DFT results

Q: What does r²SCAN+rVV10 give for HfCl4 adsorbed on a full inhibitor layer of butylphosphonic acid (bound by BuPO3H2 → PC4H10O3* + ½ H2; 5.6 per nm²) on bare TiN(100) (1.78 nm² cell) (remark: not checked against measurements; its electronic state is in doubt)?
A: The molecular ΔE_ads (negative for binding) is -0.32 eV.